When Pt3Al (Pm-3m) (uniaxial strain ε = -0.75% along [111]) is calculated with r2SCAN meta-GGA (remark: without LO-TO splitting), the highest zone-center phonon frequency is 218 cm-1.